At the r2SCAN+D3(BJ)-ATM level, a two-dimensional crystal of SbSeCl (space group C2/m) (1-layer-thick film) shows an E_vac − E_CBM of 4.77 eV.

According to r2SCAN+rVV10, the (010) surface of Cs2WO2F4 (space group C2/m) (6.1 Å film) has an E_vac − E_CBM of 2.39 eV.